* bare W(110) surface, reaction Hf(NEtMe)4 → Hf(NEtMe)3* + NEtMe* (Hf(NEtMe)4 = tetrakis(ethylmethylamido)hafnium) at a full inhibitor layer of (dimethylamino)trimethylsilane (bound by SiMe3(NMe2) → SiC5H14N* + ½ H2; 2.0 per nm²), 1.48 nm² cell, gas at 10 Pa: transition-state theory on rev-vdW-DF2//r²SCAN+rVV10 (remark: not checked against measurements; its electronic state is in doubt; the inhibitors move aside, over an unknown barrier; the product can fall back, so it assumes a further step that takes 1 s; with estimated vibrations) log10(r_net / s⁻¹) per site at 150 °C, competing reactions neglected -29.9, log10(r_net / s⁻¹) per site at 250 °C, competing reactions neglected -28.1, log10(r_net / s⁻¹) per site at 350 °C, competing reactions neglected -26.8